Calculated properties

When MgPdGa3 (space group P21/c) is calculated with DFT (r2SCAN), the minimum Pd–Ga interatomic distance is 2.56 angstrom and the minimum Mg–Pd interatomic distance is 2.68 angstrom.

We ran DFT (r2SCAN) on HfIn2 (space group Cmmm) and found that its shortest In–In distance is 2.95 angstrom and its minimum Hf–In interatomic distance is 3.03 angstrom.

When CeIr₂Sn₂ (space group P4/nmm, no. 129) is calculated with DFT (r2SCAN), the minimum Ir–Sn interatomic distance is 2.57 angstrom and the minimum Ce–Ir interatomic distance is 3.40 angstrom.

When SiH2Cl2 (space group Fdd2) is calculated with r2SCAN+rVV10, the minimum Si–H interatomic distance is 1.47 angstrom and the minimum Si–Cl interatomic distance is 2.05 angstrom.

When Li₂HfS₃ (space group C2/m, no. 12) is calculated with DFT (r2SCAN), the minimum Hf–S interatomic distance is 2.54 angstrom and the minimum Li–S interatomic distance is 2.57 angstrom.

We ran DFT (r2SCAN) on HfZn₂Ge₂ (space group Cmcm, no. 63) and found that its minimum Zn–Ge interatomic distance is 2.63 angstrom, its shortest Ge–Ge distance is 2.68 angstrom and its minimum Hf–Ge interatomic distance is 2.78 angstrom.

When Cu₆Zn₅Si (space group Cmmm, no. 65) is calculated with DFT (r2SCAN), the minimum Cu–Si interatomic distance is 2.47 angstrom and the minimum Cu–Zn interatomic distance is 2.48 angstrom.

When Ba₈Sb₅Br (space group I4̄, no. 82) is calculated with r2SCAN+rVV10, the minimum Ba–Sb interatomic distance is 3.42 angstrom and the minimum Ba–Br interatomic distance is 3.54 angstrom.